DFT (r2SCAN) run on Hf2Zr2CN3 [R3m, No. 160], O at the N position (O_{N}) (next to 3 Hf and 3 Zr), doped with 16.7% oxygen finished: density of states within about 0.4 eV of the Fermi energy = 0.298 states/eV per atom
PBEsol0 run on AgI [F-43m] (remark: doubtful: the pseudopotential, basis or grid may have caused an error) finished: theoretical Eg = 2.64 eV; vs expt.: band gap 2.8 eV (zincblende)
DFT (r2SCAN) run on Ga3SbAs2 [P3m1, No. 156], neutral interstitial Ga (Ga_{i}), supercell size: 24 atoms finished: theoretical energy gap between occupied and unoccupied states = 0.000 eV
DFT (PBEsol) run on ScCu2InO4 [P-3m1, No. 164], Sn at the Sc position (Sn_{Sc}), 1-in-4 replacement (remark: doubtful: it includes the strain energy of another functional's geometry) finished: energy of substitution = 6.48 eV
rev-vdW-DF2 run on Fe3CoPdNi [Amm2], (010) surface, 7.3 Å film finished: magnetic moment per atom = 1.81 Bohr magnetons per atom
DFT (r2SCAN) run on NaLiTa2O6 [R3], W substituting for Ta (site 2 of 2), 1 in 8 (remark: doubtful) finished: total spin magnetic moment of the cell = 0.333 μB, maximum local spin moment = 0.216 μB
SevenNet-0 (machine-learned potential) run on PdAg2 [C2/m, No. 12] finished: formation enthalpy = -0.06 eV atom⁻¹
DFT (PBEsol) run on Y3Ru [Pnma, No. 62], (010) slab, film 9.1 angstroms in thickness finished: average distance from each atom to its closest neighbor = 2.750 Å, z_max − z_min of the slab's atomic positions = 7.729 Å, minimum atomic pair distance r_min = 2.700 Å
DFT (PBE) run on dinickel boride (Ni2B) [I4/mcm, No. 140], (101) slab, film 8.0 angstroms in thickness (remark: doubtful: it includes the strain energy of another functional's geometry) finished: surface energy = 2.20 J/m²
DFT (r2SCAN) run on Ti4Si3Ge [Fmmm, No. 69], Zr at the Ti position (Zr_{Ti}) (site 2 of 2), 1-in-16 replacement finished: energy of substitution = 0.13 eV
DFT (PBE) run on BaPbSO6 [F-43m] finished: lattice parameter a = 8.304 Å, mass density = 5.482 g/cm^3, average distance from each atom to its closest neighbor = 1.900 Å, minimum atomic pair distance r_min = 1.664 Å
DFT (PBEsol) run on LiTi3S6 [P-3m1], Se substituting for S (site 2 of 3), 1 in 18 (remark: doubtful: it includes the strain energy of another functional's geometry) finished: energy of substitution = 0.44 eV
DFT (PBEsol) run on Cu2GaBSe4 [I-4, No. 82] finished: theoretical minimum direct band gap = 1.044 eV
PBE0@PBE run on SnSiO4 [Pmn21], (100) surface, 8.9 Å film finished: E_vac − E_CBM = 5.18 eV
DFT (PBE) run on TiRe, (010) thin film, ~9 Å slab cut parallel to {110} of the cubic parent structure, with Nb occupying the outermost Ti sites finished: average distance from each atom to its closest neighbor = 2.648 Å, out-of-plane distance between the outermost atoms = 7.108 Å, distance from a substituent to the closest unsubstituted atom of the slab = 2.674 Å
PBE+D3(BJ) run on antimony(III) telluride (Sb2Te3) [R-3m, No. 166], 2D slab, layer number N = 1 finished: theoretical Eg = 0.76 eV; vs expt.: bulk Sb2Te3 (rhombohedral, R-3m): band gap 0.3 eV
PET-MAD-S 1.6 (machine-learned potential) run on In2PSb [P-4m2] finished: elastic constant C44 = 32.39 GPa, Poisson's ratio (Hill) = 0.299, theoretical Vickers hardness (Hv, empirical model) = 3.678 GPa
DFT-LDA run on In2Ga3N2As3 [Imm2, No. 44], (100) slab, film 7.8 angstroms in thickness (remark: doubtful: it includes the strain energy of another functional's geometry) finished: surface energy = 0.73 J/m²
TPSS run on Ti4AlSi3 [I4/mmm] finished: density of states within about 0.4 eV of the Fermi energy = 0.614 states/eV per atom
rSCAN run on beta-germanium(IV) nitride, Si at the Ge position (Si_{Ge}), 1-in-12 replacement finished: theoretical max. energy gap near EF = 2.702 eV, theoretical energy gap between occupied and unoccupied states = 2.702 eV
hybrid DFT (HSE06) run on GeSi2N4 [Cc, No. 9], vanadium at the Si position (site 1 of 2), 1-in-8 replacement (remark: doubtful) finished: theoretical max. energy gap near EF = 2.547 eV
DFT (PBE) run on Sr2ScVO6 [I4/m, No. 87], neutral O vacancy (Vac_{O}) (6-fold site), supercell size: 30 atoms finished: average outward displacement of the defect's nearest neighbors = 0.200 Å, maximum host-atom displacement Δr_max = 0.449 Å
DFT (PBEsol) run on TiTaSi4 [F222, No. 22], (110) slab, film 6.2 angstroms in thickness finished: E_vac − EF = 4.28 eV
DFT (PBEsol) run on InGa4P3As2 [Cm, No. 8], (010) slab, film 5.9 angstroms in thickness finished: surface energy = 0.78 J/m²
revPBE+D3(BJ) run on Cu2O [Pn-3m], neutral O vacancy, 24-atom cell, Cu-rich (remark: doubtful: it includes the strain energy of another functional's geometry) finished: defect formation enthalpy ΔHf = 0.70 eV
DFT (PBE) run on MgTe [F-43m], (110) surface, 16.1 Å film finished: average distance from each atom to its closest neighbor = 2.782 Å, z_max − z_min of the slab's atomic positions = 14.17 Å, minimum atomic pair distance r_min = 2.741 Å
PET-OMat-S (machine-learned potential) run on GaAlNAs [P3m1, No. 156], neutral As vacancy (V_{As}) (next to 1 Al and 3 Ga), relative to the pure elements, supercell of 32 atoms finished: defect formation enthalpy ΔHf = 0.95 eV
DFT (r2SCAN) run on Ag5CuSn2 [Pm, No. 6] finished: formation enthalpy = 0.06 eV atom⁻¹
hybrid DFT (HSE06) run on YAlN2 [R-3m, No. 166], (11-20) slab, film 9.6 angstroms in thickness finished: theoretical Eg = 2.43 eV
r²SCAN+rVV10 run on MgRuN2 [R3m, No. 160], (11-20) slab, film 4.9 angstroms in thickness finished: density of states within about 0.2 eV of the Fermi energy = 0.783 states/eV per atom
DFT (PBE) run on rutile VO2 [P42/mnm], (001) surface, 5.7 Å film finished: surface energy = 0.97 J/m²
DFT (PBE) run on CoNiSi2 [Pmc21, No. 26], (010) slab, film 5.8 angstroms in thickness finished: average distance from each atom to its closest neighbor = 2.231 Å, z_max − z_min of the slab's atomic positions = 4.843 Å, minimum atomic pair distance r_min = 2.201 Å